Computed values

- the aqueous equilibrium [Ge(OH)4] + C9H7NO ⇌ [Ge(C9H6NO)(OH)3] + H2O, ligand, in any protonation state: 8-hydroxyquinolinate: ωB97M-V/SMD//B3LYP-D4 with 12 explicit outer waters plus a DLPNO-CCSD(T) correction found without them (remark: not checked against measurements, and ωB97M-V/SMD's mean absolute error on binding constants is 2.5 log units) logarithm of the equilibrium constant (log_10 K) at 25 °C 5.0
- reaction [Pt(OH)4(H2O)2] + NO3⁻ + H⁺ ⇌ [Pt(NO3)(OH)3(H2O)2] + H2O in aqueous solution, ligand, in any protonation state: nitrate: ωB97M-V/SMD//B3LYP-D4 with 12 explicit outer waters (remark: not checked against measurements, and ωB97M-V/SMD's mean absolute error on binding constants is 2.5 log units) logarithm of the equilibrium constant (log_10 K) at 25 °C 3.2, ΔrG° at 25 °C -18.5 kJ mol⁻¹
- [Hf(OH)6]²⁻ + C9H7NO ⇌ [Hf(C9H6NO)(OH)5]²⁻ + H2O in water, ligand, in any protonation state: 8-hydroxyquinolinate: PBE0-D3(BJ)/SMD//B3LYP-D4 with 12 explicit outer waters (remark: not checked against measurements, and ωB97M-V/SMD's mean absolute error on binding constants is 2.5 log units; a structure keeps a stray imaginary mode) logarithm of the equilibrium constant (log_10 K) at 25 °C 6.6
- formation of [ReO3(C2H4O2)(OH)] and H2O from [ReO3(OH)(H2O)] and C2H4O2 in aqueous solution, ligand, in any protonation state: acetate: ωB97M-V/SMD//B3LYP-D4 with 12 explicit outer waters (remark: not checked against measurements, and ωB97M-V/SMD's mean absolute error on binding constants is 2.5 log units; a species may have a lower form) logarithm of the equilibrium constant (log_10 K) at 25 °C -1.7, ΔrG° at 25 °C 9.5 kJ mol⁻¹